DFT results

r²SCAN predicts that Nb3VAs4Te4 in C2 has a mean atomic volume of 21.3 Å³ per atom.
GW (G₀W₀@PBEsol) gives trigonal Ti2Al2BaO8 in P-3, #147 a calculated direct band gap of 6.841 eV.
r2SCAN+rVV10 gives orthorhombic CrTi2CN2 in Fmm2, #42 a DOS within ~0.4 eV of EF of 0.276 states/eV per atom and a largest local magnetic moment (spin contribution) of 2.287 Bohr magnetons.
SevenNet-l3i5 (machine-learned potential) gives tetragonal CuSrF4 in I41/a, #88 a bulk modulus K of 59 GPa.
LAK predicts that hexagonal Hf3Nb3GeSi2 in P-62m, #189 (remark: doubtful: it includes the strain energy of another functional's geometry) has an enthalpy of formation of -0.52 eV atom⁻¹.
optB88-vdW gives hexagonal Ir3Ca5S12 in P-62m, #189 (+1.6% uniaxial deformation along [1-100], cell otherwise fixed) a DOS within ~0.4 eV of EF of 0.702 states/eV per atom.
AM05 predicts that orthorhombic Hg2STe in Pmc21, #26 has a mean atomic volume of 30.3 Å³ per atom.
HSE gives monoclinic Bi2AuCuTe6 in Cm, #8 (under uniaxial strain of +2.4% in the [001] direction) a mean atomic volume of 33.8 Å³ per atom.
PET-OMat-S (machine-learned potential) predicts that trigonal Al4Ga2As5P in P3m1, #156 has an enthalpy of formation of -0.44 eV atom⁻¹.
GGA-PBEsol predicts that monoclinic CuPt2Co3 in C2/m, #12 (-1.5% (001) biaxial strain) has a mean atomic volume of 12.2 Å³ per atom.
HSE gives hexagonal titanium aluminium carbide 312 (Ti3AlC2) in P63/mmc, #194 (-3% (11-20) biaxial strain) a DOS within ~0.4 eV of EF of 0.216 states/eV per atom, an E(ε) − E(0) of 30.63 meV/atom and an average of the two in-plane principal stresses (tension taken as positive) of -13.68 GPa.
LDA predicts that hexagonal AlNb3N2 in P63/mmc, #194 (-2% (0001) biaxial strain) has a calculated energy gap of 0.00 eV.
LDA (VWN) gives tetragonal PtTiGe in P4/nmm, #129 (+1.5% (001) biaxial strain) a DOS within ~0.2 eV of EF of 0.380 states/eV per atom.
r2SCAN+D3(BJ) gives triclinic TiSOCl6 in P-1, #2 (-1% (001) biaxial strain) a mean atomic volume of 24.0 Å³ per atom.
GGA-PBEsol gives tetragonal SnZrHf2O8 in P-42m, #111 an enthalpy of formation of -3.07 eV atom⁻¹.
When CaZrO3 (perovskite, Pnma) is measured, the formation enthalpy is -1766.9 kJ/mol (298.15 K). LDA predicts that tetragonal calcium zirconium trioxide (CaZrO3) in P4/mbm, #127 has an enthalpy of formation of -3.63 eV atom⁻¹.